body-centered cubic Ta (110)/cubic CdSe (110) interface by r2SCAN+rVV10 (remark: this method failed a lab check: work of separation) → interface separation energy 2.28 J/m^2